Calculated properties

Q: What does r2SCAN+D4 give for BiTeI [P3m1]?
A: The field gradient Vzz at I is 11.71 10²¹ V/m², the asymmetry η of the gradient at I is 0.00 and the frequency of ¹²⁷I's highest NQR line is 58.40 MHz.

Task: estimate the DFT-r2SCAN result for AuTeI [P2_1/c].
Answer: field gradient Vzz at I 65.50 10²¹ V/m², asymmetry η of the gradient at I 0.02 and frequency of ¹²⁷I's highest NQR line 326.9 MHz

Q: What does r2SCAN+rVV10 give for Ga2ICl7 [C2] (element: I)?
A: The field gradient Vzz at I is 205.80 10²¹ V/m², the asymmetry η of the gradient at I is 0.01, the quadrupole coupling of ¹²⁷I is 3423.6 MHz and the frequency of ¹²⁷I's highest NQR line is 1027.1 MHz.

Q: What does DFT-r2SCAN give for ICl [Cmcm]?
A: The field gradient Vzz at I is 188.04 10²¹ V/m², the asymmetry η of the gradient at I is 0.06 and the frequency of ¹²⁷I's highest NQR line is 937.7 MHz.

Q: What does DFT-r2SCAN give for TaI2Br3 [Pmmn]?
A: The field gradient Vzz at I is 39.70 10²¹ V/m², the asymmetry η of the gradient at I is 0.67 and the frequency of ¹²⁷I's highest NQR line is 184.6 MHz.

Task: estimate the r2SCAN+D4 result for Ag2IF·H2O [P2_1].
Answer: field gradient Vzz at I -25.19 10²¹ V/m², asymmetry η of the gradient at I 0.62 and frequency of ¹²⁷I's highest NQR line 118.2 MHz

Task: estimate the DFT-r2SCAN result for PbI4 (lead iodide) [I-42m].
Answer: field gradient Vzz at I 87.14 10²¹ V/m², asymmetry η of the gradient at I 0.11 and quadrupole coupling of ¹²⁷I 1449.6 MHz

Q: What does DFT-r2SCAN give for NbS2ICl [P-1]?
A: The field gradient Vzz at I is -42.68 10²¹ V/m², the asymmetry η of the gradient at I is 0.64 and the frequency of ¹²⁷I's highest NQR line is 199.2 MHz.

Task: estimate the r2SCAN+rVV10 result for InI2F [I4/m].
Answer: field gradient Vzz at I 74.26 10²¹ V/m², asymmetry η of the gradient at I 0.02 and frequency of ¹²⁷I's highest NQR line 370.6 MHz

Task: estimate the r2SCAN+D4 result for Ag3IBr2Cl2 [C2/m].
Answer: field gradient Vzz at I 191.04 10²¹ V/m², asymmetry η of the gradient at I 0.02 and frequency of ¹²⁷I's highest NQR line 953.3 MHz

Q: What does r2SCAN+rVV10 give for AuI2Br [I4/mcm]?
A: The field gradient Vzz at I is 99.23 10²¹ V/m², the asymmetry η of the gradient at I is 0.28 and the frequency of ¹²⁷I's highest NQR line is 487.8 MHz.

Q: What does r2SCAN with spin-orbit coupling give for TaI2ClF6 [C2/c] (element: I)?
A: The field gradient Vzz at I is 202.22 10²¹ V/m², the asymmetry η of the gradient at I is 0.04, the quadrupole coupling of ¹²⁷I is 3364.1 MHz and the frequency of ¹²⁷I's highest NQR line is 1008.8 MHz.

Q: What does r2SCAN+rVV10 give for HIO [Pnma]?
A: The field gradient Vzz at I is 205.00 10²¹ V/m², the asymmetry η of the gradient at I is 0.02 and the frequency of ¹²⁷I's highest NQR line is 1023.1 MHz.

Q: What does r2SCAN+rVV10 give for IBrCl [C2/m]?
A: The field gradient Vzz at I is 196.44 10²¹ V/m², the asymmetry η of the gradient at I is 0.02 and the frequency of ¹²⁷I's highest NQR line is 980.3 MHz.

Q: What does r2SCAN+rVV10 give for AuI2Cl [P-42_1m]?
A: The field gradient Vzz at I is 101.50 10²¹ V/m², the asymmetry η of the gradient at I is 0.35 and the frequency of ¹²⁷I's highest NQR line is 494.8 MHz.

Q: What does r2SCAN+D4 give for β-TeI [C2/m]?
A: The field gradient Vzz at I is 99.37 10²¹ V/m², the asymmetry η of the gradient at I is 0.01 and the frequency of ¹²⁷I's highest NQR line is 495.9 MHz.